Crystal & Space group & System & Theory & Remark & Result \\
\hline
RhCu$_3$ (100) surface & I4/mmm & 5.5 Å film & GGA-PBEsol & - & surface energy 2.11 J/m² \\
Cu$_2$Si (10-10) surface & P-62m & 9.9 Å film & HISS & - & theoretical band gap 0.00 eV \\
RuRb₂Cl₅Br & I4mm & (100) slab, film thickness 10.6 Å & r²SCAN & doubtful: the reference from which the result counts may be unsound & surface energy 0.10 J/m² \\
KFeAs (100) surface & P4/nmm & 9.6 Å film & GGA-PBEsol & - & surface energy 0.61 J/m² \\
LaCoNiAs$_2$ & Cmme & point defect $\mathrm{P_{As}}$ (4-fold site), 1 in 12 & r2SCAN+SOC & - & density of states within about 0.4 eV of the Fermi level 0.563 states/eV per atom \\
Ag$_2$GeS$_2$Te (100) surface & Imm2 & 4.1 Å film & r²SCAN & - & electron affinity 3.78 eV \\
Ba2Ir3O8 & C2/m & - & MACE-MPA-0 (machine-learned potential) & - & lowest optical phonon at the zone centre (negative if imaginary) 77.36 cm⁻¹ \\
CaAu$_3$Sn$_3$ (110) surface & P2$_1$/m & 8.0 Å film & rMS-RPBEl & - & density of states within about 0.2 eV of the Fermi level 0.360 states/eV per atom \\